Computed values

When GaAlIn3BAs6 (Cm) is calculated with HSE06, the formation energy per atom is -0.2 eV atom⁻¹.
We ran AM05 on hexagonal zirconium nickel stannide (No. 186) and found that its formation energy per atom is -0.7 eV atom⁻¹.
When Zr3VN4 (Pmm2) (on the lattice of Zr3TiN4) is calculated with mBEEF, the calculated energy gap is 0.0 eV.
We ran MS1 on cubic ZnPtAgSc (No. 216) and found that its density of states within about 0.2 eV of the Fermi energy is 0.449 states/eV per atom and its average Fermi velocity is 7.131 10⁵ m/s.
When monoclinic GaInSe3 (No. 9) is calculated with r2SCAN (remark: doubtful), the orientationally averaged effective hole mass (harmonic average) is 0.469 m_0.
We ran M05 on MgIn2O4 (Fd-3m) (on the lattice of CdIn2O4) and found that its calculated smallest valence-to-conduction band gap at the same k-point is 4.103 eV.
We ran PET-OMat-S (machine-learned potential) on orthorhombic Pd2LaSbAs (No. 63) and found that its volume per atom is 22 Å3/atom.
We ran BLYP on orthorhombic InAuCu (No. 74) and found that its volume per atom is 21 Å3/atom.
We ran r2SCAN on tetragonal V3MnP2 (No. 107) and found that its magnetic moment per atom is 0.7 μB per atom.
We ran r2SCAN on tetragonal InNb2 (No. 139) (remark: without LO-TO splitting) and found that its ω_max(Γ) is 196 cm-1.
When tetragonal Zn2Ag2Y (No. 139) ((110) biaxial strain, ε = +2.4%) is calculated with PBEsol, the lowest optical-branch frequency at the BZ center (negative for an imaginary mode) is 90.58 cm-1.
In the lab, unstrained ZnS (β, F-43m) shows a band gap of 3.54 eV (300 K). We ran HSE12s on 15R-ZnS (R3m) (+1.2% uniaxial strain along [11-20]) and found that its calculated smallest valence-to-conduction band gap at the same k-point is 3.555 eV.
When tetragonal Mo2Ge (No. 139) is calculated with LDA (VWN), the density of states within about 0.2 eV of the Fermi energy is 0.672 states/eV per atom and the average Fermi velocity is 4.482 10⁵ m/s.
When triclinic SrBaB2S5 (No. 1) is calculated with LDA (remark: doubtful: it includes the strain energy of another functional's geometry), the formation energy per atom is -1.2 eV atom⁻¹.
We ran PBEsol on orthorhombic Ir5Ta3 (No. 38) and found that its lowest optical-branch frequency at the BZ center (negative for an imaginary mode) is 86.48 cm-1.
When NaMnSb (P4/nmm) (-1% uniaxial strain along [100]) is calculated with HSE06, the volume per atom is 27 Å3/atom.